r²SCAN run on Y5B (#194) finished: enthalpy of formation = 0.10 eV atom⁻¹
r2SCAN+rVV10 run on CoTiW2S6 (Pmmn) finished: enthalpy of formation = -0.98 eV atom⁻¹